Simulation summary

Task: estimate the transition-state theory on ωB97M-V//r2SCAN+rVV10 (no better than guessing on published processes) result for the initial uptake of (benzene)(1,3-cyclohexadiene)ruthenium with no inhibitor on Si(100)-(2×1), with one H on each dimer atom versus amorphous SiO2 with 4.1 OH per nm² (precursor at 10 Pa) (remark: r2SCAN+rVV10 missed its lab check on sticking probabilities; first steps on ideal surfaces, not a film's selectivity; one patch of a glass that a learned potential made; the limits are for a further step that takes 1 s or no time; the slab has a lower form; this approach missed its lab check on selectivity; uptake on H-terminated Si may be too low; uptake on SiO2 may be too low).
Answer: lower limit of log10 of the uptake rate on H-terminated Si over that on SiO2 (150 °C) -11.2 and upper limit of log10 of the uptake rate on H-terminated Si over that on SiO2 (150 °C) -7.2